Simulation summary

| Formula | Case | Method | Lowest cobalt–phosphoryl O Wiberg bond order | Highest Wiberg index of the Co–O(phosphoryl) bonds to the ligand | Co–OH2 Wiberg bond index |
|---|---|---|---|---|---|
| [Co(H2PO4)3(H2O)3]⁻(aq) | octahedral, quartet, ligand bound by 3 phosphoryl O, protonated at phosphoryl O ×6; ligand, in any protonation state: phosphate | ωB97M-V/SMD//B3LYP-D4 with no outer waters | 0.15 | 0.20 | 0.15 |